Computed values

Crystal & Symmetry & Theory & Result \\
\hline
Ba2Sr6IrPt & Fm-3m & r2SCAN & DOS at E$_{F}$ with SOC 0.85 per eV per atom \\
AuPd$_{4}$W & Pmmm & r2SCAN & imaginary dielectric function ε$_{2}$ (interband only) at 3 eV 21; imaginary dielectric function ε$_{2}$ (interband only) at 5 eV 5.9 \\
C$_{7}$H$_{5}$N$_{4}$Tl & C2/c & r2SCAN+rVV10 & number of electrons in occupied 2p states per N atom 3.3; centre of gravity of the occupied N 2p states with respect to the top of the valence band -3.91 eV; number of electrons in occupied 1s states per H atom 0.7; centre of gravity of the occupied H 1s states with respect to the top of the valence band -5.50 eV \\
GaAgCa & Imm2 & r2SCAN & absorption cross section per particle volume (C$_{abs}$/V) for a small sphere immersed in water, 400 to 700 nm 20 μm²/μm³; absorption cross section per particle volume (C$_{abs}$/V) for a small sphere immersed in water, 700 to 1350 nm 4.3 μm²/μm³ \\